{"compound": "AgTeSe2", "space_group": "No. 139", "method": "MACE-MPA-0 (machine-learned potential)", "remark": "doubtful: the cell and its end members may not have kept one structure", "energy of mixing ΔE_mix (reference states: AgTe3 and AgSe3, both in space group Im-3m) [meV/atom]": -15.48}